{"compound": "Sc2NiGa8 intermetallic", "space_group": "P4/mmm", "method": "r2SCAN", "crystal density [g/cc]": 6.55, "formation energy with respect to competing phases [meV/atom]": -4, "E_coh per atom [eV atom⁻¹]": 3.70, "D(E_F) [per eV per atom]": 0.29}
{"compound": "strontium bismuth oxide (Sr5Bi3O)", "space_group": "I4/mcm", "method": "r2SCAN+rVV10", "crystal density [g/cc]": 6.03, "formation energy with respect to competing phases [meV/atom]": 16, "E_coh per atom [eV atom⁻¹]": 3.81}
{"compound": "yttrium manganese silicide (Y2MnSi2)", "space_group": "C2/m", "method": "r2SCAN", "crystal density [g/cc]": 4.75, "formation energy with respect to competing phases [meV/atom]": -9, "E_coh per atom [eV atom⁻¹]": 4.94, "D(E_F) [per eV per atom]": 0.14}
{"compound": "Cu6TiMoSe8", "space_group": "P-42m", "method": "r2SCANh", "crystal density [g/cc]": 5.46, "formation energy with respect to competing phases [meV/atom]": -20}
{"compound": "bismuth niobium telluride (BiNb3Te3)", "space_group": "P63/m", "method": "r2SCAN+rVV10", "crystal density [g/cc]": 7.84, "formation energy with respect to competing phases [meV/atom]": 54, "E_coh per atom [eV atom⁻¹]": 4.72, "D(E_F) [per eV per atom]": 0.36}
{"compound": "Ge2Se3", "space_group": "P21/c", "method": "r2SCAN", "crystal density [g/cc]": 4.66, "formation energy with respect to competing phases [meV/atom]": 41, "E_coh per atom [eV atom⁻¹]": 3.31}
{"compound": "MnPtBe2 intermetallic", "space_group": "Fm-3m", "method": "r2SCAN", "crystal density [g/cc]": 10.08, "formation energy with respect to competing phases [meV/atom]": 4, "E_coh per atom [eV atom⁻¹]": 4.70, "D(E_F) [per eV per atom]": 0.27}
{"compound": "InZr3C2 MAX phase", "method": "r2SCAN", "crystal density [g/cc]": 6.86, "formation energy with respect to competing phases [meV/atom]": -14, "E_coh per atom [eV atom⁻¹]": 6.70, "D(E_F) [per eV per atom]": 0.25}
{"compound": "Ni3Ir intermetallic", "space_group": "Pnma", "method": "r2SCAN", "crystal density [g/cc]": 13.09, "formation energy with respect to competing phases [meV/atom]": 15, "E_coh per atom [eV atom⁻¹]": 5.27, "D(E_F) [per eV per atom]": 0.96}
{"compound": "Y5Se2S5", "space_group": "C2/m", "method": "r2SCAN+rVV10", "crystal density [g/cc]": 4.48, "formation energy with respect to competing phases [meV/atom]": 19, "E_coh per atom [eV atom⁻¹]": 5.88, "D(E_F) [per eV per atom]": 0.12}
{"compound": "SrPdCu", "space_group": "Pnma", "method": "r2SCAN", "crystal density [g/cc]": 6.76, "formation energy with respect to competing phases [meV/atom]": 66, "E_coh per atom [eV atom⁻¹]": 3.60, "D(E_F) [per eV per atom]": 0.36}
{"compound": "zinc beryllium sulfide (ZnBe2S3)", "space_group": "Cc", "method": "r2SCAN", "crystal density [g/cc]": 3.11, "formation energy with respect to competing phases [meV/atom]": 17, "E_coh per atom [eV atom⁻¹]": 4.11}